Calculated properties

formula, symmetry, case, functional, remark, result
reaction ZrBr4* + Si* → ZrBr3* + SiBr* on Si-terminated ZrSi2(021) (axes c < a < b), -, -, r2SCAN+rVV10//rev-vdW-DF2, this method puts whole depositions too far uphill, reaction energy for separately adsorbed reactants and products -0.46 eV
N₂ on 4H-polytype SiC(0001) whose top Si atoms each carry one H, -, "undissociated, 1.02 molecules/nm²", rev-vdW-DF2//r2SCAN+rVV10, not checked against measurements, "energy of adsorption, negative when adsorption is favorable -0.07 eV"
alpha-Al₂O₃, R-3c, "Re at the Al position (Re_Al), charge -1, spin 1/2, about C1 symmetry, nucleus: Al with 6 O at 1.81 to 2.00 Å, 3.28 Å from the atom with the most spin", hybrid DFT (HSE06), the isotropic part lacks core polarization, smallest-magnitude principal value of the ²⁷Al hyperfine tensor 8.67 MHz; intermediate-magnitude principal value of the ²⁷Al hyperfine tensor 9.29 MHz; principal ²⁷Al hyperfine coupling of largest magnitude 11.3 MHz
α-cristobalite SiO2(101) with 4.9 single silanols per nm², -, "reaction O-Al(iBu)2* + H2O → O-Al(iBu)(OH)* + isobutane (co-reactant's ligand exchange; following O-H* + Al(iBu)3 → O-Al(iBu)2* + isobutane; the grafted Al is bonded to one O and one OH of the surface), 1.63 nm² cell", transition-state theory on HSE06-D3(BJ)//r2SCAN+rVV10 with a ωB97M-V cluster correction, r2SCAN+rVV10 missed its lab check on barriers, "log10 surface reaction rate constant (s⁻¹, from the adsorbed state, 400 °C) 6.9"
the reaction SiH3CH3* → SiH2CH3* + H* on Si-terminated TaSi2(10-12) precovered with 15.7 F per nm², -, 1.53 nm² cell, r2SCAN+rVV10//rev-vdW-DF2, the same calculation in rev-vdW-DF2 missed its lab check on clean surfaces' barriers; the layer has a lower arrangement that the search missed; the surface itself rearranges; counts from the reactant's rearranged layer; the search may have missed a lower arrangement of the layer; may include a further rebuilding of the surface; it binds differently on the clean surface, "change in transition-state energy from the clean surface, with both energies relative to the gas 0.82 eV"
2×1 Si(001) surface (clean except at the reaction site), -, "band of the Si-Cl stretch of Cl bonded to Si (one mode per cell) at the reacting site before the step Cl* + H* → HCl(g) (at neighbouring atoms of two dimers in one row (Si-Cl and Ge-H)), 2.4 nm² supercell", rev-vdW-DF2, -, harmonic frequency 497 cm^-1
"tetragonal SrTiO₃(001) with a SrO top layer, initially bare, after 9.9 HBr per nm² are adsorbed", -, "removal of one surface atom as SrBr2(g), surface unit cell of 1.21 nm²", rev-vdW-DF2//r2SCAN+rVV10, "not checked against measurements; a lower structure may exist; a rebuilt layer, which a real surface needn't reach; an upper bound", "energy of removal at the most favourable site found, using surface ligands where any are needed 3.10 eV"
diamond-cubic Ge, Fd-3m, "Au on Ge's site, at the measured lattice, charge +1, atom: Ge with 1 Au at 2.41 Å and 3 Ge at 2.44 Å, 2.4 Å from the defect", r2SCAN ΔSCF, "such values missed their lab check; the ground state's spin is unsure; one k-point can split like atoms by about 0.3 eV; less sure, as charge may have moved towards the hole", "E_B(Ge 2p) − E_B(Ge 2p, perfect crystal) -0.46 eV; screening contribution to the Ge 2p binding-energy shift with respect to the pristine crystal -0.05 eV"